Simulation summary

With CCSD(T) with measured sublimation enthalpies, we obtain for the reaction Ru(CH2CHCHCH2)(PhEt)(g) + 2 N2H4(g) → Ru(s) + PhEt(g) + 4 HCN(g) + 5 H2(g) (PhEt: ethylbenzene) a heat of reaction at 298 K (ΔH) of 1.71 eV.
Calculations on the reaction of gaseous Mo(CO)6 with 2 SiH2I2(g) to give solid MoSi2, 6 CO(g) and 4 HI(g) with CCSD(T) with measured sublimation enthalpies and rev-vdW-DF2's formation energy of the solid yield a heat of reaction at 298 K (ΔH) of 3.15 eV.
Calculations on the reaction RhCl(CO)2(g) + Al(CH3)3(g) → Rh(s) + Al(CH3)2Cl(g) + 2 CO(g) + CH3(g) with ωB97M-V with measured sublimation enthalpies (remark: this method missed its lab check) yield a heat of reaction at 298 K (ΔH) of -0.24 eV.
With ωB97M-V with measured sublimation enthalpies, we obtain for the net deposition reaction MoCl5 (g) + 5⁄2 CH3OH (g) -> Mo (s) + 5⁄2 HCHO (g) + 5 HCl (g) (remark: this method missed its lab check) a heat of reaction at 298 K (ΔH) of 1.39 eV.